Simulation summary

## Mg5Pt4Ag (P4/mmm)
r²SCAN results
DOS at the Fermi level (SOC included): 0.23 per eV per atom

## InAu3Ca3 (C2/m)
r²SCAN results
DOS at the Fermi level (SOC included): 0.51 per eV per atom

## In4AuAg15 (P4/mmm)
r²SCAN results
DOS at the Fermi level (SOC included): 0.29 per eV per atom

## GaAu6AgSr2 (C2/m)
r²SCAN results
DOS at the Fermi level (SOC included): 0.32 per eV per atom

## W3Pt11 (Amm2)
r²SCAN results
DOS at the Fermi level (SOC included): 0.67 per eV per atom
E_coh with spin-orbit coupling: 5.90 eV/atom

## Ru6TaTi5 (Immm)
r²SCAN results
DOS at the Fermi level (SOC included): 0.24 per eV per atom
E_coh with spin-orbit coupling: 6.39 eV/atom

## PuCe2K2Se6 (C2/m)
r2SCAN+rVV10 results
DOS at the Fermi level (SOC included): 1.28 per eV per atom

## Sr2PtAuIn4 (Amm2)
r²SCAN results
DOS at the Fermi level (SOC included): 0.40 per eV per atom